Computed values

additional H atom in a-Ru<sub>70</sub>Ta<sub>30</sub>, in one cell, at the most stable site, with nearby atoms Ru 1.79, Ru 1.88, Ta 2.11, Ta 2.24 Å away, without zero-point energy by PBEsol on rescaled r²SCAN geometries (remark: the same calculation in r2SCAN missed its lab check on diffusion barriers; a learned potential made the glass) -> solution energy at the most stable site (per atom, from H2 gas) -0.27 eV
an extra F atom in amorphous W36Si14N50, in one cell, at the most stable site, with nearby atoms Si 1.62, Si 2.47, N 2.53 Å away, without zero-point energy by r²SCAN (remark: not checked against measurements; the glass itself settled at a site, which makes this unsure; a most stable site has a host atom moved to another place, and a lower one may have been missed; a learned potential made the glass) -> solution energy at the most stable site (per atom, from F2 gas) -4.64 eV
additional O atom in a-Ru<sub>50</sub>Ti<sub>50</sub>, averaged over cells, excluding ZPE by PBEsol on rescaled r²SCAN geometries (remark: not checked against measurements; a learned potential made the glass) -> solution energy at the most stable site (per atom, from triplet O2 gas) -4.28 eV
an extra C atom in amorphous Ru37Ta37N26, in one cell, at the most stable site, with nearby atoms Ru 2.08, Ta 2.08, Ru 2.10, Ru 2.11, Ta 2.24, Ta 2.28 Å away, without zero-point energy by PBEsol on rescaled r²SCAN geometries (remark: not checked against measurements; a cell of the glass isn't fully settled; a learned potential made the glass) -> solution energy at the most stable site (per atom, from diamond) -0.68 eV
additional Ar atom in a-TaN, in one cell, at the most stable site, with nearby atoms N 2.54, N 2.68, Ta 2.75, Ta 2.76, N 2.81, Ta 2.83, N 2.84, N 2.85, Ta 2.86, N 2.91, Ta 3.25, Ta 3.26, Ta 3.37, Ta 3.45, Ta 3.48 Å away, without zero-point energy by PBEsol on rescaled r²SCAN geometries (remark: not checked against measurements; a learned potential made the glass) -> solution energy at the most stable site (per atom, from Ar gas) 3.02 eV